Computed values

At the GGA-PBEsol level, the (110) surface of Co-Zn-Ga compound Co4ZnGa3 (P4/mmm, no. 123) (10.0-Å-thick slab) shows a mean distance to the nearest neighbour of 2.410 Å, a distance between the film's outermost nuclei of 8.400 Å and a shortest distance between two atoms of 2.342 Å.

According to PET-OMat-S+D3(BJ) (machine-learned potential), Sc2InN3 (scandium indium nitride) (I4/mmm, no. 139) has a volume of 11.7 Å³ per atom.

At the v2-sregTM level, the (11-20) surface of PdNi2InSb (P3m1) (8.4 Å film) shows a work function of 4.69 eV.

According to HSEsol, a neutral Ni vacancy (10-fold site) in Ni7GaP2 (I4/mmm) (50-atom cell) has a density of states within about 0.4 eV of the Fermi level of 0.301 states/eV per atom.